{"formula": "monoclinic CsOH·3H2O", "sg": "P21/c, monoclinic", "case": "Cs-site Ca, in the growth regime where the defect forms most readily", "xc": "r2SCAN+rVV10 with HSE06 band edges", "formation energy E_f of the defect with charge +1 for a Fermi level at the top of the valence band [eV]": -1.91, "formation energy E_f of the defect with charge 0 for a Fermi level at the top of the valence band [eV]": 3.81}